Computed values

amorphous InGaZnO4, In atom (bonded to 6 O; 2.82 Å from the defect) at interstitial H (charge -1; as a hydroxyl; nearest metals Zn at 2.4 Å, Zn at 2.5 Å, Ga at 2.5 Å, Ga at 2.5 Å and In at 2.8 Å)
functional: HSE06 on r2SCAN geometries
remark: such values missed their lab check, which had only other elements; a learned potential made the glass; metals trap two of the electrons, and in HSE06 such forms are almost never as stable as charge +1
¹¹⁵In quadrupolar coupling constant C_Q: 135 MHz